{"compound": "trigonal silica (SiO2)", "space_group": "P3_121", "system": "at 9 GPa", "method": "DFT (PBE)", "enthalpy relative to the rutile structure [meV/atom]": 44.55}
{"compound": "pyrite-type ruthenium dioxide", "system": "at 3 GPa", "method": "PET-OMAD-S (machine-learned potential)", "enthalpy relative to the rutile structure [meV/atom]": 38.15}